First-principles data

[DFT (r2SCAN)] ZrMg3 (P-6m2): resistivity from phonons at 300 K (in the basal plane) = 19.79 μΩ cm, resistivity from phonons at 300 K (along c) = 34.91 μΩ cm, electron-phonon coupling constant λ = 0.516, electrons' mean free path at 300 K = 7.078 nm
[DFT (r2SCAN)] Sc3WRu4 (P4/mmm): resistivity from phonons at 300 K (in the basal plane) = 6.685 μΩ cm, resistivity from phonons at 300 K (along c) = 43.18 μΩ cm, electron-phonon coupling constant λ = 0.332, electrons' mean free path at 300 K = 20.77 nm
[DFT (r2SCAN)] Co2YBGe (I4mm): resistivity from phonons at 300 K (in the basal plane) = 29.19 μΩ cm, resistivity from phonons at 300 K (along c) = 11.41 μΩ cm, electron-phonon coupling constant λ = 0.305, electrons' mean free path at 300 K = 7.025 nm
[DFT (r2SCAN)] Al5PtTi (P4/mmm): resistivity from phonons at 300 K (in the basal plane) = 20.96 μΩ cm, resistivity from phonons at 300 K (along c) = 38.33 μΩ cm, electron-phonon coupling constant λ = 0.414, electrons' mean free path at 300 K = 6.646 nm
[DFT (r2SCAN)] ZrNbTiN3 (P-3m1) (remark: doubtful): resistivity from phonons at 300 K (in the basal plane) = 80.52 μΩ cm, resistivity from phonons at 300 K (along c) = 169.4 μΩ cm, electron-phonon coupling constant λ = 0.278, electrons' mean free path at 300 K = 7.164 nm
[DFT (r2SCAN)] VHf3N4 (P-6m2), lattice fixed to that of Hf3NbN4: resistivity from phonons at 300 K (in the basal plane) = 185.2 μΩ cm, resistivity from phonons at 300 K (along c) = 80.99 μΩ cm, electron-phonon coupling constant λ = 1.091, electrons' mean free path at 300 K = 1.572 nm
[DFT (PBEsol)] Ti3Cu4Si2 (P-62m) (remark: doubtful): resistivity from phonons at 300 K (in the basal plane) = 81.36 μΩ cm, resistivity from phonons at 300 K (along c) = 67.47 μΩ cm, electron-phonon coupling constant λ = 0.271, electrons' mean free path at 300 K = 3.954 nm
[DFT (r2SCAN)] Al2Cu2NiRhTa2 (P-4m2), lattice fixed to that of Hf2RhNiCu2Al2: resistivity from phonons at 300 K (in the basal plane) = 54.31 μΩ cm, resistivity from phonons at 300 K (along c) = 62.20 μΩ cm, electron-phonon coupling constant λ = 0.444, electrons' mean free path at 300 K = 4.142 nm